First-principles data

CuInAsCl (I2<sub>1</sub>2<sub>1</sub>2<sub>1</sub>, orthorhombic), -1% isotropic strain within the (100) plane; DFT-PBEsol (remark: doubtful); near-Fermi-level density of states (DOS, window half-width ≈ 0.2 eV) 0.017 states/eV per atom
Sr<sub>2</sub>Pt<sub>5</sub>Cd<sub>5</sub> (P-6m2, hexagonal); AM05; calculated energy gap 0.00 eV
TaFe<sub>2</sub> (Fd-3m, cubic); DFT-PBE; net magnetic moment μ 0.76 μB per atom
SnGeSe<sub>2</sub> (Pmn2<sub>1</sub>, orthorhombic), (010) biaxial strain, ε<sub>∥</sub> = +1.6%, ε<sub>⊥</sub> = 0; SCAN; conduction-band effective mass 0.29 m_e
NbZr<sub>2</sub>TiO<sub>8</sub> (C2/m, monoclinic); MACE-MPA-0 (machine-learned potential) (remark: without LO-TO splitting); highest optical phonon frequency at Γ 660 1/cm
In<sub>2</sub>Ga (P-62m, hexagonal); DFT (LDA); enthalpy of formation 0.05 eV atom⁻¹
LiMn3O6 (Cm); PBE+U; lattice parameter a 13.91 Å; lattice parameter b 2.905 Å; unit-cell parameter c 5.010 Å; conventional-cell β 90.40 °
monoclinic InGaO3 (C2/m), +4.5% biaxial strain in the (010) plane; HSE06@PBE; calculated min. direct gap 2.953 eV; vs experimental value: unstrained InGaO3 (β-Ga2O3 type, C2/m): band gap = 3.3 eV (approximate)